DFT results

When hexagonal Al2Te3 (dialuminum tritelluride) [P61] is calculated with DFT-r2SCAN, the modulus of rigidity (G) is 15 GPa and the Young's modulus E is 38 GPa.
When trigonal Mn7O48Se8Sr8V [P312] is calculated with r2SCAN+U, the modulus of rigidity (G) is 58 GPa and the Young's modulus E is 149 GPa.
We ran DFT-r2SCAN on LiZnBe3AsTe3 [P3m1] and found that its modulus of rigidity (G) is 29 GPa and its Young's modulus E is 74 GPa.
When rhombohedral Al2AsGa3O10 [R-3] is calculated with r2SCAN+rVV10, the modulus of rigidity (G) is 79 GPa and the Young's modulus E is 201 GPa.